Simulation summary

WC gives Fe2CoMn (P4/mmm) (on the lattice of Fe2CoPd) a magnetic moment of 2.29 μB/atom.
r2SCAN meta-GGA gives δ3-MoN (remark: doubtful: the average over energy may be far from the value at the Fermi level itself, and can even change the other way) a density of states within about 0.4 eV of the Fermi energy of 0.365 states/eV per atom.
DFT (PBEsol) gives Co2AlGa (Fm-3m) a crystallographic density D_x of 7.861 g/cc, an average nearest-neighbor distance of 2.451 Å, a unit cell dimension a of 5.660 Å and a mean distance d_avg of the 8 nearest atoms from the Al site of 2.451 Å.
DFT (PBEsol) predicts that La2MoN2O2 (P-6m2) (at 5 GPa) has a density of states within about 0.2 eV of the Fermi energy of 0.283 states/eV per atom and a largest local magnetic moment (spin contribution) of 0.821 μ_B.
vdW-DF-cx predicts that BiTe (R-3m) has a density of states within about 0.2 eV of the Fermi energy of 0.626 states/eV per atom.
DFT (PBE) gives In6Sn (C2/m) (+0.75% biaxial strain in the (001) plane) (remark: doubtful: the k-mesh, or the interpolation on it, may be too coarse) a density of states within about 0.2 eV of the Fermi energy of 0.438 states/eV per atom.
PET-OMAD-S (machine-learned potential) predicts that WS2 (P21/c) (-1% uniaxial strain along [001]) has an energy relative to the unstrained structure of 0.615 meV per atom and an applied uniaxial stress (σ > 0 for tension) of -0.904 GPa.
DFT (PBE) gives ZnSn3Te4 (Pm-3m) a bulk modulus of 42 GPa.